PBE0-D3(BJ) gives the gas-phase reaction GeH2Cl2 → GeHCl2 + H a bond strength as the dissociation enthalpy at T = 298 K of 322.8 kJ mol⁻¹ and a reaction entropy ΔS<sub>r</sub> (298 K, 1 bar) of 125 J/(mol K). r2SCAN-D4//PBE0-D3(BJ) gives the gas-phase reaction PMe2(nPr) → PMe2 + nPr a bond strength as the dissociation enthalpy at T = 298 K of 269.1 kJ mol⁻¹.